Computed values

pyrite-type ruthenium dioxide, P substitutional on O, 1 in 32 | HLE17 | density of states N(E) averaged over approximately EF ± 0.4 eV 0.608 states/eV per atom
LaPdIn4 (P21/m) | DFT (PBEsol) | density of states N(E) averaged over approximately EF ± 0.4 eV 0.372 states/eV per atom
YNiAl₄ (P2₁/m) | v2-sregTM | density of states N(E) averaged over approximately EF ± 0.4 eV 0.311 states/eV per atom
Ag₁₂CuIn₃ (P4/mmm), neutral interstitial In, 32-atom cell | DFT (PBEsol) | density of states N(E) averaged over approximately EF ± 0.4 eV 0.281 states/eV per atom
Ti4Ta3NbC8 (C2/m) | r2SCAN+SOC | density of states N(E) averaged over approximately EF ± 0.4 eV 0.290 states/eV per atom
EuIrAl₄Si₂ (P4/mmm), Ni substitutional on Ir, 1 in 4 | hybrid DFT (HSE06) | density of states N(E) averaged over approximately EF ± 0.4 eV 0.188 states/eV per atom | spin polarization around the Fermi energy 6.48 % | total magnetic moment per cell 27.86 Bohr magnetons | maximum spin magnetic moment on a single atom 6.921 Bohr magnetons
Mg₂Zr₃Pd₃ (P6₃/mcm) | rSCAN | density of states N(E) averaged over approximately EF ± 0.4 eV 0.757 states/eV per atom
TiVRu4Ni2 (Cmmm) | DFT (r2SCAN) | density of states N(E) averaged over approximately EF ± 0.4 eV 0.845 states/eV per atom | alloy formation enthalpy from the P4/mmm parent compounds VRu₂Ni and TiRu₂Ni -3.179 meV atom⁻¹